Simulation summary

When Ba2La2CoTe2O12 (space group R-3) (at 300 K) is calculated with r2SCAN+U, the a-axis phonon thermal conductivity κ_ph is 2.6 W/m-K, the lattice thermal conductivity κ_l in the b direction is 2.6 W/m-K and the c-axis lattice thermal conductivity is 2.2 W/m-K. When O₆PdPt₂Zn (space group Cmmm) (for T = 600 K) is calculated with r2SCAN, the a-axis phonon thermal conductivity κ_ph is 8.0 W/m-K, the lattice thermal conductivity κ_l in the b direction is 6.2 W/m-K and the c-axis lattice thermal conductivity is 12 W/m-K. We ran r2SCAN+rVV10 on Ge₂Se₄Si (space group P2₁/c) (for T = 300 K) and found that its lattice thermal conductivity (k_L) is 0.75 W/m-K, its isotopically pure lattice thermal conductivity is 0.76 W/m-K, its phonon thermal conductivity for a grain size of 100 nm is 0.61 W/m-K, its lattice thermal diffusivity is 0.50 mm²/s, its heat capacity at constant volume (C_v) is 1.50 MJ/(m³ K) and its heat-capacity-weighted anharmonic linewidth (% of frequency) is 4.3. We ran r2SCAN on Cu₂O₄Pd (space group P1̄) (for T = 600 K) and found that its lattice thermal conductivity (k_L) is 6.9 W/m-K, its isotopically pure lattice thermal conductivity is 6.9 W/m-K, its phonon thermal conductivity for a grain size of 100 nm is 5.1 W/m-K, its lattice thermal diffusivity is 1.9 mm²/s, its heat capacity at constant volume (C_v) is 3.69 MJ/(m³ K) and its heat-capacity-weighted anharmonic linewidth (% of frequency) is 3.0.